DFT-r2SCAN run on Pd3Ge (Fm-3m), at 15 GPa finished: density of electronic states g(E) within roughly 0.2 eV on either side of the Fermi level = 0.410 states/eV per atom, mean Fermi velocity ⟨vF⟩ = 8.107 10⁵ m/s, elastic stiffness constant C11 = 240.9 GPa, elastic stiffness constant C12 = 263.4 GPa, elastic stiffness constant C44 = 56.70 GPa
DFT-PBE run on B2 TiCu finished: density of electronic states g(E) within roughly 0.2 eV on either side of the Fermi level = 0.770 states/eV per atom, mean Fermi velocity ⟨vF⟩ = 3.055 10⁵ m/s, degree of spin polarisation around EF = -4.82 %, shear modulus (VRH average) = 44.43 GPa, VRH Young's modulus = 119.5 GPa, elastic stiffness constant C11 = 159.9 GPa [measured: TiCu (amorphous): Young's modulus = 96.7 GPa (293 K)]
DFT-PBEsol run on rock-salt NiO (remark: not the ground state; doubtful) finished: density of electronic states g(E) within roughly 0.2 eV on either side of the Fermi level = 0.874 states/eV per atom
DFT-PBE run on NbSiC2 (No. 156) finished: density of electronic states g(E) within roughly 0.2 eV on either side of the Fermi level = 0.245 states/eV per atom
MS2 run on ZrRuPtSi2 (I-4m2) finished: density of electronic states g(E) within roughly 0.2 eV on either side of the Fermi level = 0.357 states/eV per atom
DFT-PBEsol run on TaWC2 (No. 164) finished: density of electronic states g(E) within roughly 0.2 eV on either side of the Fermi level = 0.458 states/eV per atom, mean Fermi velocity ⟨vF⟩ = 4.537 10⁵ m/s
optB88-vdW run on WReTe4 (P-6m2) finished: density of electronic states g(E) within roughly 0.2 eV on either side of the Fermi level = 0.576 states/eV per atom
DFT-PBE run on Pd3Au3In2 (No. 166) finished: density of electronic states g(E) within roughly 0.2 eV on either side of the Fermi level = 0.370 states/eV per atom
PBE+D4 run on BaK3 (No. 225) finished: density of electronic states g(E) within roughly 0.2 eV on either side of the Fermi level = 1.150 states/eV per atom
rSCAN run on LiLaAg2 (No. 123), uniaxially strained by -0.8% along [110] finished: density of electronic states g(E) within roughly 0.2 eV on either side of the Fermi level = 0.645 states/eV per atom, mean Fermi velocity ⟨vF⟩ = 5.305 10⁵ m/s, strain energy = 0.121 meV/atom, σ_uniaxial (tensile > 0) = -0.187 GPa
RPBE run on Ti2CSi (No. 166), under biaxial strain of -0.75% in the (10-10) plane finished: density of electronic states g(E) within roughly 0.2 eV on either side of the Fermi level = 0.494 states/eV per atom, mean Fermi velocity ⟨vF⟩ = 3.961 10⁵ m/s, strain energy = 1.324 meV/atom, half-trace of the in-plane stress tensor (compression negative) = -2.422 GPa
RPBE run on PbSi3C2Ge2 (No. 8) finished: density of electronic states g(E) within roughly 0.2 eV on either side of the Fermi level = 0.237 states/eV per atom
DFT (LDA) run on W2SbP2 (No. 194) finished: density of electronic states g(E) within roughly 0.2 eV on either side of the Fermi level = 0.691 states/eV per atom
DFT-PBE run on HfNb2CN2 (No. 44), uniaxially strained by +2.4% along [010], zero transverse strain finished: density of electronic states g(E) within roughly 0.2 eV on either side of the Fermi level = 0.336 states/eV per atom
DFT-PBE run on AuInSn3 (No. 9), under biaxial strain of +0.5% in the (100) plane finished: density of electronic states g(E) within roughly 0.2 eV on either side of the Fermi level = 0.441 states/eV per atom, half-trace of the in-plane stress tensor (compression negative) = 0.181 GPa
LDA (VWN) run on AgCd (Fd-3m) finished: density of electronic states g(E) within roughly 0.2 eV on either side of the Fermi level = 0.251 states/eV per atom, mean Fermi velocity ⟨vF⟩ = 14.83 10⁵ m/s
DFT (LDA) run on Ta2Nb2CN3 (No. 156), under biaxial strain of +1.5% in the (0001) plane finished: density of electronic states g(E) within roughly 0.2 eV on either side of the Fermi level = 0.278 states/eV per atom
DFT-PBE run on ZrMoN2 (No. 164), +1.5% (11-20) biaxial strain, out-of-plane dimension fixed finished: density of electronic states g(E) within roughly 0.2 eV on either side of the Fermi level = 0.327 states/eV per atom, strain energy = 10.63 meV/atom, half-trace of the in-plane stress tensor (compression negative) = 10.13 GPa
DFT-PBE run on LiGaSTe (No. 6) (remark: doubtful: the cell's symmetry or starting geometry may have kept it from a lower structure) finished: density of electronic states g(E) within roughly 0.2 eV on either side of the Fermi level = 0.154 states/eV per atom
DFT (LDA) run on HfZrN2 (No. 187), under biaxial strain of +0.75% in the (10-10) plane finished: density of electronic states g(E) within roughly 0.2 eV on either side of the Fermi level = 0.267 states/eV per atom
DFT-r2SCAN run on Pt4GeSi3 (Pm), +1% uniaxial strain along [010] finished: density of electronic states g(E) within roughly 0.2 eV on either side of the Fermi level = 0.214 states/eV per atom
DFT (LDA) run on TaSe2, 2D form finished: density of electronic states g(E) within roughly 0.2 eV on either side of the Fermi level = 0.804 states/eV per atom
revTPSS run on HfRuMoN3 (No. 107) finished: density of electronic states g(E) within roughly 0.2 eV on either side of the Fermi level = 0.714 states/eV per atom
RPBE run on SrAl2Si2 (No. 164) finished: density of electronic states g(E) within roughly 0.2 eV on either side of the Fermi level = 0.124 states/eV per atom
DFT-PBEsol run on Hf2ZrNb2N5 (No. 160), uniaxially strained by +3.6% along [11-20], zero transverse strain finished: density of electronic states g(E) within roughly 0.2 eV on either side of the Fermi level = 0.346 states/eV per atom, strain energy = 20.23 meV/atom, σ_uniaxial (tensile > 0) = 15.84 GPa
DFT-PBEsol run on TaNb2N3 (Cm), +1.5% uniaxial strain along [010] finished: density of electronic states g(E) within roughly 0.2 eV on either side of the Fermi level = 0.087 states/eV per atom, strain energy = 3.448 meV/atom, σ_uniaxial (tensile > 0) = 7.356 GPa
SCAN run on WMoIrPt (No. 25), uniaxially strained by -1% along [001] finished: density of electronic states g(E) within roughly 0.2 eV on either side of the Fermi level = 0.428 states/eV per atom, mean Fermi velocity ⟨vF⟩ = 6.117 10⁵ m/s, strain energy = 2.503 meV/atom, σ_uniaxial (tensile > 0) = -5.837 GPa
PW91 run on NiAgCu2 (No. 3) finished: density of electronic states g(E) within roughly 0.2 eV on either side of the Fermi level = 0.501 states/eV per atom
DFT-PBE run on Au3Se2 (No. 99) finished: density of electronic states g(E) within roughly 0.2 eV on either side of the Fermi level = 0.510 states/eV per atom
DFT-PBEsol run on Y3TiO6 (No. 189), +2% (0001) biaxial strain, out-of-plane dimension fixed finished: density of electronic states g(E) within roughly 0.2 eV on either side of the Fermi level = 0.474 states/eV per atom, degree of spin polarisation around EF = 71.18 %, largest atomic spin magnetic moment = 0.506 Bohr magnetons, strain energy = 8.542 meV/atom, half-trace of the in-plane stress tensor (compression negative) = 4.176 GPa
DFT-PBEsol run on NbWS2Se2, 2D form, +0.75% in-plane biaxial strain finished: density of electronic states g(E) within roughly 0.2 eV on either side of the Fermi level = 0.576 states/eV per atom, strain energy = 1.296 meV/atom, mean in-plane 2D stress (positive = tensile) = 1.068 N/m
DFT-PBEsol run on TiWAl6 (No. 123) finished: density of electronic states g(E) within roughly 0.2 eV on either side of the Fermi level = 0.353 states/eV per atom, shear modulus (VRH average) = 97.50 GPa, VRH Young's modulus = 234.8 GPa, elastic stiffness constant C11 = 222.8 GPa, elastic stiffness constant C12 = 121.3 GPa, elastic stiffness constant C13 = 56.17 GPa